{"compound": "GaAl6SbAs6", "space_group": "Cm", "method": "r²SCAN", "mean Sb-site bond distance (CN = 4) [Å]": 2.623}
{"compound": "SbGa2Al3N6", "space_group": "Cm", "method": "GGA-PBEsol", "remark": "doubtful: the cells may differ in a second way, such as a distortion that only some of them made, so their differences needn't come from the stated change", "mean Sb-site bond distance (CN = 4) [Å]": 2.222}